Computed values

We ran DFT (PBEsol) on diffusion of the interstitial H along the coincidence interface of Al-terminated θ-CuAl2(001) with Ta-terminated WC-type TaN(0001) (matched at 3:15 surface cells, rotated by 15°, TaN strained by 0.1% and -3.7%) (remark: the same calculation in r2SCAN missed its lab check; an idealized interface) and found that its point-defect segregation energy from bulk CuAl2 (negative if exothermic) is -0.48 eV.